Calculated properties

Within PW91, a (001)-cut slab of cobalt (about 12 Å thick, with Fe for the outermost Co) is found to have a net magnetization of 1.9 μB per atom. Within DFT-r2SCAN, Si substituting for Ga (site 1 of 3) in GaAlN2 (space group Cm) (1 in 9) is found to have a cell length a of 11.56 Å, a unit-cell edge length b of 3.143 Å, a c lattice constant of 7.450 Å, an average distance from the impurity site to the 4 nearest atoms of 1.774 Å and a change in average atomic volume of 0.011 %.